Simulation summary

r2SCAN+rVV10 gives the band of the antisymmetric N-C stretch of CH3 bonded to N (mixed with the rock of CH3 bonded to N; the higher in wavenumber of 2 such; one mode per cell) at the reacting site before the step O-Hf(C5H5)(NMe2)2* → O-HfH(C5H5)(NMe2)* + MeN=CH2 (earlier: HfCp(NMe2)3 binds at O-H and loses NMe2 as HNMe2) on hydroxylated (101) face of α-cristobalite SiO₂ with 4.9 OH nm⁻² present as single silanols (computational cell 1.6 nm² in area) a bond length averaged over the stretching bonds of 1.450 angstrom, a bond-projected interatomic force constant in Cartesian coordinates of 20.2 eV/Å² and a weight of the assigned motion in the band of 50 %.